1. Ruddlesden–Popper FFeO3Sr2, +1% biaxial strain parallel to (001): DFT-PBE (remark: doubtful) density of states within about 0.4 eV of the Fermi level 0.256 states/eV per atom, spin polarisation near the Fermi level -59.80 %, energy relative to the unstrained cell 1.036 meV/atom
2. CdSn2O3 (C2/m), +2.4% uniaxial strain along [010], other dimensions held: r2SCAN+D3(BJ)-ATM hole mass (harmonic mean over directions) 1.442 m_e, energy relative to the unstrained cell 5.255 meV/atom, uniaxial stress, positive in tension 3.938 GPa
3. NaSn3 (Pm-3m), under uniaxial strain of +2.4% in the [001] direction, other dimensions fixed: DFT-r2SCAN density of states within about 0.2 eV of the Fermi level 0.434 states/eV per atom, energy relative to the unstrained cell 2.830 meV/atom, uniaxial stress, positive in tension 1.256 GPa
4. O2Ti (Fm-3m), in the HfO2 lattice: PET-MAD-S 1.6 (machine-learned potential) elastic constant C11 420.6 GPa, elastic constant C12 -11.54 GPa, elastic constant C44 -2.25 GPa